formula; space group; system; method; result
La4Zr3O12; R-3; on the lattice of La4Ti3O12; PBEsol; "average nearest-neighbor distance 2.070 Å; average nearest-neighbor distance at the 6-coordinate Zr site 2.035 Å"
Ti3C2F; P-4m2; +3.38% shear strain between [100] and [001]; PBEsol; "average nearest-neighbor distance 2.140 Å; smallest first-neighbour distance of carbon 2.109 Å; longest center-to-vertex distance in the C coordination polyhedron 2.207 Å"
Ba2FeNbO6; P4/mmm; +3.6% shear strain between [100] and [001]; PBE; "average nearest-neighbor distance 2.148 Å; smallest first-neighbour distance of oxygen 1.972 Å; longest center-to-vertex distance in the O coordination polyhedron 2.016 Å"
ReNiAs; F-43m; on the lattice of ReNiSb; PBEsol; "average nearest-neighbor distance 2.521 Å; average nearest-neighbor distance at the 4-coordinate As site 2.521 Å"
KSbS2; R-3m; on the lattice of KYS2; PBE; "average nearest-neighbor distance 2.891 Å; average nearest-neighbor distance at the 6-coordinate Sb site 2.794 Å"
ZrTiSe2S2; P3m1; +1% biaxial strain in the (0001) plane, other dimensions held; PBE+D3(BJ); "average nearest-neighbor distance 2.559 Å; smallest first-neighbour distance of zirconium 2.547 Å; longest center-to-vertex distance in the Zr coordination polyhedron 2.662 Å"
SnO; -; sheet, -1.2% biaxial strain in its plane; r2SCAN; "average nearest-neighbor distance 2.209 Å; thickness between the outermost atoms 2.370 Å; smallest first-neighbour distance of oxygen 2.209 Å; longest center-to-vertex distance in the O coordination polyhedron 2.209 Å"
K2PdBr4; P4/mmm; on the lattice of K2PdCl4; PBEsol; "average nearest-neighbor distance 2.644 Å; average distance from the Br site to the atoms in its nearest-neighbour shell 2.419 Å"
SnGeO4; Cmmm; +1.5% shear strain between [010] and [001]; PBE; "average nearest-neighbor distance 1.947 Å; smallest first-neighbour distance of oxygen 1.909 Å; longest center-to-vertex distance in the O coordination polyhedron 2.108 Å"
Ru3Co2NiAl6; Cmmm; on the lattice of Ru3NiPt2Al6; r2SCAN; "average nearest-neighbor distance 2.577 Å; average nearest-neighbor distance at the 14-coordinate Co site 2.758 Å"
PtMoTe4; P-6m2; +2% biaxial strain in the (0001) plane, other dimensions held; rev-vdW-DF2; "average nearest-neighbor distance 2.745 Å; smallest first-neighbour distance of platinum 2.717 Å; longest center-to-vertex distance in the Pt coordination polyhedron 2.717 Å"
Mo2Se3Te; P3m1; +1.5% biaxial strain in the (0001) plane, other dimensions held; PBE+D3(BJ); "average nearest-neighbor distance 2.572 Å; smallest first-neighbour distance of molybdenum 2.538 Å; longest center-to-vertex distance in the Mo coordination polyhedron 2.710 Å"